First-principles data

According to GGA-PBEsol, a Ba2ScO4(0 0 1) slab (I4/mmm) (13.2-Å-thick slab) has a work function Φ of 4.29 eV. At the HSE level, P_Se (site 4 of 8) in a sheet of Hf3Zr2S2Se8 (doped with 12.5% phosphorus) (remark: doubtful: the k-mesh, or the interpolation on it, may be too coarse) shows a work function Φ of 6.19 eV. At the GGA-PBEsol level, a Mn2B(1 0 0) slab (I4/mcm) (5.0-Å-thick slab) shows a work function Φ of 3.75 eV. According to HSEsol, an AuCuSn3(1 0 0) slab (P-1) (7.7-Å-thick slab) has a work function Φ of 4.24 eV. According to BLYP, a (100) thin film of W5Mo4 (thickness ~9 Å, Ru replacing the outermost W atoms) has a work function Φ of 3.44 eV. At the r²SCAN level, a NiCu3(0 0 1) slab (Pmmn) (12.9-Å-thick slab) shows a work function Φ of 4.80 eV. At the r²SCAN level, a monoclinic NiCo2Se4(0 0 1) slab (C2/m) (5.3-Å-thick slab) shows a work function Φ of 5.09 eV. At the optPBE-vdW level, a LaYInGa(1 1 0) slab (P4mm) (7.8-Å-thick slab) shows a work function Φ of 3.63 eV. At the HSE level, a Ti5Ni7(10-10) slab (P-3m1) (12.4-Å-thick slab) shows a work function Φ of 4.00 eV. According to SG4, a SrRuPF(1 0 1) slab (P4/nmm) (14.5-Å-thick slab) has a work function Φ of 3.80 eV. According to HSE, a Ti2Ir3Sn2(11-20) slab (R3m) (6.6-Å-thick slab) has a work function Φ of 4.34 eV. At the DFT-LDA level, a (100) thin film of HfTi2Al2 (approximately 7 Å thick, indexed in the ordered unit cell, with Ga on the outermost Al sites) shows a work function Φ of 4.16 eV. According to vdW-DF3-opt2, a ScNiP(0 1 0) slab (Pnma) (5.6-Å-thick slab) has a work function Φ of 4.24 eV. At the r²SCAN level, a W3Cr(1 1 0) slab (Fm-3m) (6.5-Å-thick slab) shows a work function Φ of 4.90 eV. According to r²SCAN, the (110) surface of Hf2ZnIn (P4/mmm) (4.3 Å film) has a work function Φ of 3.73 eV. According to HSE, the (110) surface of Zr2TaFe (P4mm) (8.8 Å film) (remark: doubtful) has a work function Φ of 3.98 eV.